CsAgAu2Se2 (C2/m); DFT-r2SCAN; static k value: 7.5
tetragonal Sb₄BNAs₄ (#82); SG4; calculated E_g: 0.00 eV
cubic ZrCu₂Zn (#225); WC; bulk modulus B: 152 GPa
monoclinic InGa₂AlN₂P₂ (#6); RPA@r²SCAN; formation energy: -0.37 eV per atom
cubic Mg₂Si (#225), -1.2% [001] uniaxial strain; r²SCANh; calculated E_g: 0.70 eV; vs experiment: unstrained Mg2Si (antifluorite, Fm-3m): band gap 0.78 eV
trigonal CsK₂I₃ (#164); PBEsol0; calculated E_g (direct): 5.500 eV
hexagonal MoNiRu (#187); SevenNet-0 (machine-learned potential); volume per atom: 13.5 Å³ per atom
SrPt2SiAl (I-4m2); HSE03; volume per atom: 19.4 Å³ per atom
tetragonal Cd₄SbAsI₂ (#82); DFT-PBEsol; orientationally averaged effective hole mass (harmonic average): 0.581 mₑ; Hill-averaged shear modulus G_H: 9.36 GPa; Young's modulus (Voigt–Reuss–Hill average): 25.47 GPa; largest normal-mode wavenumber at the simulation cell's Brillouin-zone center: 231.0 1/cm; alloy formation enthalpy from the I4̄2d parent compounds Cd₂AsI and Cd₂SbI: 1.637 meV atom⁻¹; polycrystalline Poisson's ratio ν (Hill average): 0.361
rhombohedral Ti₃C₂ (#166); LDA (VWN); mean density of states in a window of roughly ±0.2 eV centred on E_F: 0.512 states/eV per atom
tetragonal Rh₂ZnIn (#123); SCAN+rVV10; mean density of states in a window of roughly ±0.2 eV centred on E_F: 0.299 states/eV per atom; average electron speed at the Fermi level: 6.691 10⁵ m/s
tetragonal Na₃LiTe₂ (#115); DFT-HSE06; formation energy: -1.05 eV per atom
tetragonal Li₂InGaO₄ (#82), pressure: 3 GPa; DFT-HSE06; calculated E_g: 4.00 eV
W2NbSb (P42/mmc), on the lattice of Ta2NbSb; SOGGA11; mean density of states in a window of roughly ±0.2 eV centred on E_F: 0.624 states/eV per atom
orthorhombic CdLa₂ (#63); rev-vdW-DF2; mean density of states in a window of roughly ±0.2 eV centred on E_F: 1.034 states/eV per atom
In5PN2Sb2 (C2/m); PET-OMat-S (machine-learned potential); min. optical phonon freq. at Γ (imag. as negative): -58.07 1/cm